DFT results

formula & symmetry & case & theory & result \\
\hline
GeNi$_2$Pt$_2$Si$_3$ & Pm & at 10 GPa & GGA-PBEsol & distance from Ni to its farthest first-shell neighbor 2.847 angstrom; volumetric change -4.745 % \\
Ni$_2$PdRuSi$_4$ & Pm & uniaxial [010] strain of +0.75% & GGA-PBEsol & distance from Ni to its farthest first-shell neighbor 2.446 angstrom; average lateral strain -0.245 % \\
FeCo2Ni3 & C2/m & at 20 GPa & GGA-PBEsol & distance from Ni to its farthest first-shell neighbor 2.426 angstrom; volumetric change -7.088 % \\
MnP-type NiSi & Pnma & under biaxial strain of -3% in the (010) plane & GGA-PBEsol & distance from Ni to its farthest first-shell neighbor 2.643 angstrom; lattice strain Δd/d$_0$ of the (010) planes 3.631 % \\
Co4Pt2TiNiAl8 & Imm2 & +2% biaxial strain in the (001) plane & GGA-PBE & distance from Ni to its farthest first-shell neighbor 2.829 angstrom; lattice strain Δd/d$_0$ of the (001) planes -1.857 % \\
CoNi2Si6 & Immm & +0.75% biaxial strain in the (001) plane & GGA-PBEsol & distance from Ni to its farthest first-shell neighbor 2.332 angstrom; lattice strain Δd/d$_0$ of the (001) planes -0.512 % \\
Mn2CoNi & Pmmm & - & GGA-PBEsol & distance from Ni to its farthest first-shell neighbor 2.478 angstrom \\
FeNi$_6$Pt & Pmm2 & - & GGA-PBEsol & distance from Ni to its farthest first-shell neighbor 2.586 angstrom \\
La3Ni4Si4 & Immm & - & GGA-PBEsol & distance from Ni to its farthest first-shell neighbor 2.363 angstrom \\
Fe$_2$Ni$_3$Ru$_3$ & Pmmm & uniaxial [010] strain of -1.2% & GGA-PBEsol & distance from Ni to its farthest first-shell neighbor 2.575 angstrom; average lateral strain 0.451 % \\
FeNi$_3$ & Pmmn & under biaxial strain of +1% in the (001) plane & GGA-PBE & distance from Ni to its farthest first-shell neighbor 2.558 angstrom; lattice strain Δd/d$_0$ of the (001) planes -0.805 % \\
Cu$_5$La$_2$Ni$_5$ & Amm2 & under biaxial strain of -1.5% in the (001) plane & GGA-PBE & distance from Ni to its farthest first-shell neighbor 3.038 angstrom; lattice strain Δd/d$_0$ of the (001) planes 1.499 % \\